DFT results

At the PBEsol level, NbMoFeRu3ZnSn (P4/nmm) shows a ρ of 10.59 g/cm^3, an energy relative to competing phases of 54 meV/atom and a total density of states (TDOS) at EF of 0.36 per eV per atom.
According to r2SCAN, rhombohedral Sr2P (R-3m) has a ρ of 2.75 g/cm^3, a cohesive energy per atom of 3.35 eV per atom and a total density of states (TDOS) at EF of 0.32 per eV per atom.
At the r2SCAN+rVV10 level, monoclinic CoMoSe4 (Cm) shows a ρ of 6.62 g/cm^3, a cohesive energy per atom of 4.12 eV per atom and a total density of states (TDOS) at EF of 0.257 per eV per atom.
According to r2SCAN, LiBO2 (Pna21) has a ρ of 2.88 g/cm^3, an energy relative to competing phases of -27 meV/atom and a cohesive energy per atom of 5.93 eV per atom. In the lab, LiBO2 (P21/c) shows a density of 2.18 g/cm³.
At the r2SCAN level, tetragonal Zr2GeN4 (P-4m2) shows a ρ of 5.92 g/cm^3, an energy relative to competing phases of 100 meV/atom, a cohesive energy per atom of 6.08 eV per atom and a total density of states (TDOS) at EF of 0.21 per eV per atom.
According to r2SCAN, monoclinic FeOsO4 (P2/c) has a ρ of 8.24 g/cm^3, an energy relative to competing phases of 13 meV/atom and a cohesive energy per atom of 5.38 eV per atom.
According to r2SCAN, rhombohedral Co3Ni3Cu (R-3m) has a ρ of 9.22 g/cm^3, an energy relative to competing phases of 39 meV/atom, a cohesive energy per atom of 4.56 eV per atom and a total density of states (TDOS) at EF of 0.85 per eV per atom.
According to r2SCAN, tetragonal CrNi2Ir (P42/mmc) has a ρ of 12.55 g/cm^3, an energy relative to competing phases of 42 meV/atom, a cohesive energy per atom of 5.06 eV per atom and a total density of states (TDOS) at EF of 0.84 per eV per atom.
According to r2SCAN, triclinic Be2B6O11 (P1) has a ρ of 3.19 g/cm^3, an energy relative to competing phases of 31 meV/atom and a cohesive energy per atom of 6.63 eV per atom.
According to r2SCAN, Ga2SiN3 (P21/c) has a ρ of 5.01 g/cm^3, an energy relative to competing phases of 121 meV/atom and a cohesive energy per atom of 4.86 eV per atom.
According to r2SCAN, tetragonal Co3Pd5 (P4/mmm) has a ρ of 10.81 g/cm^3, an energy relative to competing phases of 23 meV/atom, a cohesive energy per atom of 4.34 eV per atom and a total density of states (TDOS) at EF of 0.78 per eV per atom.
At the r2SCAN+rVV10 level, HfFe3Ag2As4 (P21/c) shows a ρ of 9.14 g/cm^3, an energy relative to competing phases of 100 meV/atom, a cohesive energy per atom of 4.22 eV per atom and a total density of states (TDOS) at EF of 0.28 per eV per atom.
At the PBEsol level, ZnBe3Mo4N8 (Pm) shows a ρ of 6.70 g/cm^3 and an energy relative to competing phases of 34 meV/atom.
According to r2SCAN, trigonal ZrAu2Al2 (P-3m1) has a ρ of 9.17 g/cm^3, an energy relative to competing phases of 138 meV/atom, a cohesive energy per atom of 4.40 eV per atom and a total density of states (TDOS) at EF of 0.58 per eV per atom.
At the revTPSS level, tetragonal Zr3Si (I-4) shows a ρ of 6.19 g/cm^3 and a total density of states (TDOS) at EF of 1.14 per eV per atom.
According to r2SCAN, tetragonal LaTa4N4 (I4/m) has a ρ of 12.98 g/cm^3, a cohesive energy per atom of 7.38 eV per atom and a total density of states (TDOS) at EF of 0.391 per eV per atom.
At the r2SCAN+U level, tetragonal TiRuIrO6 (P42nm) shows a ρ of 7.61 g/cm^3 and a total density of states (TDOS) at EF of 0.052 per eV per atom.
At the r2SCAN+rVV10 level, rhombohedral Cd2AlAsS2 (R3m) shows a ρ of 4.47 g/cm^3, an energy relative to competing phases of 39 meV/atom and a cohesive energy per atom of 3.31 eV per atom.
According to r2SCAN+D4, monoclinic C14H8N2Se (P21) has a ρ of 1.76 g/cm^3 and an energy relative to competing phases of 264 meV/atom.
According to r2SCAN+rVV10, monoclinic SmPtGeBr7 (C2/m) has a ρ of 5.68 g/cm^3 and an energy relative to competing phases of 46 meV/atom.
At the r2SCAN+U level, rhombohedral Y4Co3RuO14 (R-3m) shows a ρ of 5.84 g/cm^3 and an energy relative to competing phases of 39 meV/atom.
According to r2SCAN, trigonal TiTaCr (P3m1) has a ρ of 9.63 g/cm^3, an energy relative to competing phases of 129 meV/atom, a cohesive energy per atom of 5.25 eV per atom and a total density of states (TDOS) at EF of 0.83 per eV per atom.
According to r2SCAN, monoclinic TaIr (P21/m) has a ρ of 19.29 g/cm^3, a cohesive energy per atom of 8.19 eV per atom and a total density of states (TDOS) at EF of 0.565 per eV per atom.
According to r2SCAN, Sc8Ti10N21 (C2/m) has a ρ of 4.36 g/cm^3, an energy relative to competing phases of 90 meV/atom, a cohesive energy per atom of 6.43 eV per atom and a total density of states (TDOS) at EF of 0.15 per eV per atom.